First-principles data

Within DFT-PBEsol, Ba3SrCu2Si4O14 [Cm] is found to have a net spin moment of 0.08 μB per atom. A (0001) film of Mn2Ga2Si (about 10 Å thick (on the ordered crystal's own axes), with Al for the outermost Ga) was studied in vdW-DF-cx, where its net spin moment equals 0.70 μB per atom. The (100) surface of Ni2MnGa [I4/mmm] (5.6 Å film) was studied in DFT (LDA), where its net spin moment equals 1.04 μB per atom. Within GAM, a MnFeCoPd(1 1 0) slab [P4mm] (7.7 Å thick) is found to have a net spin moment of 2.21 μB per atom. A (11-20) film of GdB2 (about 8 Å thick, with Y for the outermost Gd) was studied in HISS, where its net spin moment equals 1.45 μB per atom. RhCo4Ga5 [P4/mmm] was studied in DFT-PBEsol, where its net spin moment equals 0.05 μB per atom. Within DFT-HSE06, CaFeO2Cl [C2/m] is found to have a net spin moment of 1.00 μB per atom. Within DFT-PBEsol, a Ce4N2Se3(1 1 0) slab [C2/c] (7.8 Å thick) is found to have a net spin moment of 0.38 μB per atom. Within BEEF-vdW, a VMnFeGa(1 1 0) slab [F-43m] (4.0 Å thick) (remark: doubtful) is found to have a net spin moment of 0.73 μB per atom. a Rb2NaMnO4(0 1 0) slab [P21/m] (5.9 Å thick) was studied in DFT-HSE06, where its net spin moment equals 0.25 μB per atom. Within DFT (LDA), a CsFeGaF6(11-20) slab [P312] (10.8 Å thick) is found to have a net spin moment of 0.44 μB per atom. SmTlTe2 [R-3m] was studied in TM, where its net spin moment equals 1.30 μB per atom. Within DFT-HSE06, the (100) surface of La2Cr2CSi2 [I4/mmm] (7.9 Å film) is found to have a net spin moment of 0.64 μB per atom. Within DFT-PBEsol, a (001) film of Co2Ni (about 10 Å thick ({100} on the underlying cubic axes), with Rh for the outermost Co) is found to have a net spin moment of 1.23 μB per atom. The (11-20) surface of Ti2Cr2CN3 [R-3m] (4.4 Å film) was studied in DFT-PBEsol, where its net spin moment equals 0.18 μB per atom. a MnCo4(1 0 0) slab [I4/m] (8.2 Å thick) was studied in DFT-HSE06, where its net spin moment equals 2.33 μB per atom. NdOBr [P4/nmm] was studied in HSE06+SOC, where its net spin moment equals 0.98 μB per atom. Within DFT-PBEsol, a CoCr2Se4(1 1 0) slab [C2/m] (6.8 Å thick) (remark: doubtful) is found to have a net spin moment of 0.64 μB per atom. Within DFT-HSE06, the (110) surface of CoNi5 [P4/mmm] (3.5 Å film) (remark: doubtful: the run may have ended in a false, metastable or unconverged electronic or spin state) is found to have a net spin moment of 1.09 μB per atom. The (110) surface of ScCo [Pm-3m] (6.5 Å film) was studied in DFT (LDA) (remark: doubtful), where its net spin moment equals 0.00 μB per atom. Co2Ni2CuRu2 [Pm] was studied in DFT-r2SCAN, where its net spin moment equals 0.96 μB per atom. a Co3Ni3Cu(0001) slab [P63/m] (10.0 Å thick) was studied in DFT-HSE06 (remark: doubtful: the cells may be in different spin or electronic states, so their differences needn't come from the stated change), where its net spin moment equals 1.27 μB per atom. Within TM, HfZrCrMn3 [R3m] (remark: doubtful) is found to have a net spin moment of 0.42 μB per atom. Within DFT-r2SCAN, Mg4HfZrFe2Rh8 [I4/mmm] is found to have a net spin moment of 0.54 μB per atom.